Within r²SCAN+rVV10, an Al atom (bonded to 3 C, and to N of the surface) of intact adsorbed AlMe3 on a-Si3N4 with 4.3 F/nm² and 4.3 NH/nm² (coverage 0.86 × 10¹⁴ cm⁻²) (remark: one small patch, and a learned potential made the glass; the surface is metastable, as it has a lower form) is found to have an Al-C bond length (min) of 1.97 Å, a longest Al–C bond length of 1.98 Å, a distance from adsorbate Al to the bonded surface N atom of 2.09 Å and a vertical distance above the highest heavy atom of the adsorbate-free surface of 1.2 Å. the aqueous reaction H2O2 + H16GeO2Si9 (SMILES [OH][Ge]1([OH])[SiH]2[SiH2][SiH]3[SiH2][SiH]([SiH2]2)[SiH2][SiH]1[SiH2]3) → H2O + H16GeO3Si9 (SMILES [OH][Ge]1([OH])[O][SiH]2[SiH2][SiH]3[SiH2][SiH]([SiH2]2)[SiH2][SiH]1[SiH2]3) (purely implicit solvation in pure water, undissociated molecules at 1 M) was studied in r²SCAN-D4/SMD//B3LYP-D4 (remark: checked against only a few measurements), where its ΔG at 25 °C equals -424.5 kJ mol⁻¹. Within RPBE//rev-vdW-DF2, the SiH3N(CH3)2 adsorbate on a C54-type TiSi2(111) slab with Si termination and 8.8 preadsorbed CH3 per nm² (slab cell with a surface area of 1.36 nm²) (remark: may include a further rebuilding of the surface; a rough estimate, and no saddle) is found to have an energy cost of forcing the molecule through the layer, with respect to the gas of 2.53 eV. The reaction O-GaMe2* + N2O → O-GaMe(OMe)* + N2 (oxidant's insertion; following O-H* + GaMe3 → O-GaMe2* + CH4; the grafted Ga is bonded to one O and one OH of the surface) on α-cristobalite SiO2(101) surface with 4.9 single silanol groups/nm² (A_cell = 1.63 nm²) was studied in rev-vdW-DF2//r²SCAN+rVV10 (remark: not checked against measurements), where its ΔE_ads of the pre-reaction complex (negative when bound) equals -0.23 eV, its overall reaction energy ΔE (isolated reactants → isolated products) equals -2.66 eV, its reaction energy ΔE from non-interacting reactants to adsorbed products, desorption not included equals -2.77 eV and its energy change on desorption of the product molecule (adsorbed → gas) equals 0.11 eV. an O vacancy near the interface of amorphous La2O3 on amorphous SiO2 (4.9 Å into the amorphous La2O3 from interface 1, at a site bonded to 4 La) was studied in HSE (remark: one site in one model; the glass itself may hold the carrier; includes a wider rearrangement of the stack; the carrier is trapped on other atoms nearby; not converged with the cell's size; this method missed its lab check), where its (0/-1) charge transition level above the a-La2O3 VBM equals 4.29 eV, its E_CBM(a-La2O3) − ε(0/-1) equals 0.43 eV, its (0/-1) charge transition level above the a-SiO2 VBM equals 6.43 eV, its E_CBM(a-SiO2) − ε(0/-1) equals 1.04 eV, its (-1/-2) charge transition level above the a-La2O3 VBM equals 4.48 eV and its E_CBM(a-La2O3) − ε(-1/-2) equals 0.25 eV. A Zn atom (with a share of the trapped electrons; neighbours O at 2.00, 2.01 and 2.03 Å; nearest metal Zn at 2.61 Å; 1.9 Å from the defect) at an O vacancy (charge 0; the missing O was bonded to 4 Zn; nearest metals Zn at 1.6 Å, Zn at 1.9 Å, Zn at 1.9 Å, Zn at 3.0 Å and In at 3.6 Å) in amorphous phase of In-Ga-Zn-O with 1:1:4 cation stoichiometry was studied in LAK on r²SCAN geometries (remark: such values missed their lab check; a learned potential made the glass), where its QCC C_Q for Zn-67 equals 17.4 MHz and its electric-field-gradient (EFG) asymmetry η equals 0.35. Si in place of one N atom 2.1 Å below the TiN(100) surface was studied in r²SCAN+rVV10 on rescaled rev-vdW-DF2 geometries (remark: the same calculation in rev-vdW-DF2 missed its lab check on pure metals), where its substitution energy of Si for N, Si from solid Si, N returned to gaseous NH3 minus 3/2 H2 equals 6.01 eV. Within HSE, oxygen vacancy near the interface of (110)-oriented In0.5Ga0.5As with Al2O3 (2.5 Å into the amorphous Al2O3 from interface 2, the lower (110) face of In0.5Ga0.5As against Al2O3, at a site bonded to 3 Al) (remark: one site in one model; includes a wider rearrangement of the stack; not converged with the cell's size; a lower structure may be missing; this method missed its lab check; includes rebonding) is found to have a ΔQ (+2/0) of 18.1 amu^½ Å. Within HSE06+D3(BJ), V_O with NH added near the interface between amorphous HfO2 and monolayer WSe2 (2.0 Å from interface 1 on the amorphous HfO2 side) (remark: one site in one model; the passivant doesn't stay bonded at the defect) is found to have a net spin magnetic moment in charge state -1 of 1 Bohr magnetons and a largest atomic Hirshfeld spin population, on H, charge state -1 of 0.46 Bohr magnetons. Within RPBE//rev-vdW-DF2, the loss of one H atom from adsorbed CH3CH(CH3)OH to the Mo(110) surface, leaving CH3CH(CH3)O* and H*, at a bromine precoverage of 5.3 atoms per nm² (slab cell with a surface area of 1.12 nm²) (remark: the layer rearranges into a higher form than its reference, and a lower one may exist; the reactant is unbound in this method, so this means little) is found to have an activation energy (Ea) relative to the adsorbed reactant state of 0.52 eV. the reaction H2* → 2 H* on Al-terminated D023-ZrAl3(110) was studied in harmonic transition-state theory on RPBE//rev-vdW-DF2 (remark: DFT didn't follow the whole path), where its log₁₀ of the forward rate constant kf (s⁻¹) at 200 °C equals 3.7, its log₁₀ of the forward rate constant kf (s⁻¹) at 300 °C equals 4.7, its log₁₀ of the forward rate constant kf (s⁻¹) at 400 °C equals 5.4, its log10(k_rev/s⁻¹) at 300 °C, per site at unit coverages equals 4.5 and its log10 of the reactive sticking coefficient at 300 °C equals -7.3. Cr_Al in ScAl in #221 was studied in PBEsol on r²SCAN geometries (remark: not checked against measurements), where its heat of solution of chromium (references: bulk Cr and bulk Al) equals 1.31 eV. Within ωB97M-V//r²SCAN+rVV10, HCOOH adsorbed on F-terminated Si(100)-(2×1) with one F per dimer atom (coverage 0.85 per nm², reacted: 1 of its O on 1 Si, its C on 1 Si, inserted into a surface bond, and in the surface 1 Si-Si bond opened) (remark: not checked against measurements; other products may be lower) is found to have a reaction energy for chemisorption from the gas, with reaction at the surface (negative = exothermic) of -1.58 eV. Within r²SCAN, an O atom (bonded to 2 Ga and 1 Zn at 1.83 to 1.99 Å) in amorphous phase of In-Ga-Zn-O with 1:3:6 cation stoichiometry (pristine, quenched model 7) (remark: such values missed their lab check; a learned potential made the glass) is found to have a ¹⁷O quadrupole coupling C_Q (eQV_zz/h) of 5.37 MHz and an electric-field-gradient (EFG) asymmetry η of 0.76. An O atom (bonded to 3 Ga; 3.68 Å from the defect) at interstitial H (charge +1; as a hydroxyl; nearest metals Ga at 2.3 Å, Ga at 2.4 Å, Ga at 2.4 Å, Ga at 2.5 Å and Ga at 2.9 Å) in Ga2O3 in the amorphous phase was studied in r²SCAN (remark: such values missed their lab check; a learned potential made the glass), where its ¹⁷O quadrupole coupling C_Q (eQV_zz/h) equals 5.20 MHz and its electric-field-gradient (EFG) asymmetry η equals 0.61. An O atom (bonded to 1 Ga and 3 Zn; to 1 Ga and 2 Zn without the defect; 2.46 Å from the defect) at interstitial H (charge -1; as H on metal; nearest metals Zn at 1.7 Å, Ga at 1.8 Å, Ga at 2.7 Å, Zn at 2.8 Å and Zn at 3.0 Å) in a-GaZnO (Ga:Zn = 1:2) was studied in LAK on r²SCAN geometries (remark: such values missed their lab check; a learned potential made the glass; usually not the lowest form at this charge; includes a lasting rearrangement of the glass), where its ¹⁷O quadrupole coupling C_Q (eQV_zz/h) equals 2.79 MHz.